revPBE run on BrCrO, two-dimensional crystal finished: electron affinity = 4.51 eV